First-principles data

α-cristobalite SiO2(101) surface with 4.9 single silanol groups per nm², band of the O-H stretch of hydrogen-bonded OH bonded to Si (the higher in wavenumber of 2 such; one mode per cell) at the reacting site after the step O-H* + SiPh(OMe)3 → O-SiPh(OMe)2* + MeOH, in-plane cell area of 1.6 nm² | DFT-PBEsol (remark: the product may have lower forms) | bond length averaged over the stretching bonds: 0.990 angstrom
clean Si(001)-2×1, band of the Si-H stretch of SiH bonded to three Si (one mode per cell) at the reacting site after the step SiH3CH3(g) → SiH2CH3* + H* (at the two atoms of one dimer (bare Si and bare Si)), 2.4 nm² cell | DFT-PBEsol (remark: the product may have lower forms) | bond length averaged over the stretching bonds: 1.509 angstrom
(0001)-oriented β-Si3N4 with 6.0 NH2 and 6.0 NH surface species per nm², band of the symmetric N-H stretch of weakly hydrogen-bonded NH2 bonded to Si (4 modes per cell) at the reacting site before the step N-H* + SiMe3(NMe2) → N-SiMe2(NMe2)* + CH4, in-plane cell area of 1.5 nm² | DFT-PBEsol | bond length averaged over the stretching bonds: 1.023 angstrom